formula	symmetry	case	theory	remark	result
diamond cubic Si	Fd-3m	C on Si's site next to a vacancy of Si, charge +1, spin 1/2, about C3v symmetry, nucleus: Si with 4 Si at 2.35 to 2.38 Å, 3.4 Å from the atom with the most spin, mean of 3 alike	DD-PBE0 on HSE06 geometries	sensitive to the k-mesh	integrated spin magnetization in the atom's Voronoi volume 0.045 electrons
4H-silicon carbide	-	substitutional P impurity at the Si site complexed with a native C interstitial (P_Si–Cᵢ), 4H polytype, charge +1, spin 1, on the hexagonal site of Si, about Cs symmetry, nucleus: Si with 4 C at 1.79 to 1.88 Å, 1.79 Å from the atom with the most spin, mean of 2 alike	HSE06	-	integrated spin magnetization in the atom's Voronoi volume 0.048 electrons; Ns↑ − Ns↓ in the atom's PAW sphere 0.007 electrons; Np↑ − Np↓ in the atom's PAW sphere 0.017 electrons; d-projected spin magnetization within the atom's PAW sphere 0.017 electrons
alpha-quartz SiO2	P3221	N on O's site next to P on Si's site, charge -1, spin 1/2, about C1 symmetry, nucleus: Si with 4 O at 1.60 to 1.62 Å, 2.99 Å from the atom with the most spin	r2SCAN on HSE06 geometries	this charge is never the stable one	integrated spin magnetization in the atom's Voronoi volume 0.001 electrons